DFT results

Cd5Hg2Te7 in No. 160, -1.5% isotropic strain within the (0001) plane by DFT (PBEsol) (remark: doubtful: the gap is so narrow that the bands may be crossed or inverted) → calculated energy gap 0.07 eV
C2InPbSc4 in No. 187 by DFT (PBEsol) → electronic density of states near the Fermi level (within about 0.2 eV) 0.477 states/eV per atom, arithmetic mean of the Voigt and Reuss shear moduli 59.21 GPa, Young's modulus (Voigt–Reuss–Hill average) 146.4 GPa, elastic tensor component C11 189.8 GPa, elastic tensor component C12 61.74 GPa, elastic tensor component C13 39.74 GPa
AgCu4NiSn2 in No. 25, uniaxial [010] strain of -1% by r2SCAN meta-GGA → electronic density of states near the Fermi level (within about 0.2 eV) 0.340 states/eV per atom, E(ε) − E(0) 0.473 meV atom⁻¹, tension-positive uniaxial stress -1.083 GPa
IFCl2 in P-1 by r²SCAN+D3(BJ) → bulk elastic modulus 10 GPa
Fe6In2N in No. 123 by DFT-LDA (remark: doubtful: it includes the strain energy of another functional's geometry) → heat of formation -0.05 eV atom⁻¹
Ge3Nb2 in No. 12 by DFT (PBEsol) → cell volume per atom 16.3 Å³ per atom
Hf3S3Se2Te in No. 156 by MACE-MPA-0 (machine-learned potential) (remark: doubtful: it includes the strain energy of another functional's geometry) → heat of formation -1.36 eV atom⁻¹
AsC2InV4 in No. 187 by r2SCAN meta-GGA → heat of formation -0.56 eV atom⁻¹